TaFePd14 (P4/mmm), Pt substituting for Pd (site 4 of 5), 1 in 28 by PET-OMat-S (machine-learned potential) -> substitutional energy -0.22 eV
Ir2BiAsS2 (P21, monoclinic) by PET-OMAD-S (machine-learned potential) -> formation energy -0.42 eV/atom